| formula | symmetry | system | method | remark | result |
|---|---|---|---|---|---|
| RbLiPtF6 | P312 | - | TASK | doubtful | orientationally averaged effective hole mass (harmonic average) 8.279 m₀ |
| B2 AuTi | Pm-3m, No. 221 | - | HSE06 | - | theoretical band gap 0.00 eV |
| Cl6Cs2InLi | Fm-3m, No. 225 | on the lattice of Cs2LiFeCl6 | LDA | doubtful | orientationally averaged effective hole mass (harmonic average) 1.253 m₀ |
| BiHf2SbTi2 | I4mm, No. 107 | - | WC | - | near-Fermi-level density of states (DOS, window half-width ≈ 0.2 eV) 0.636 states/eV per atom |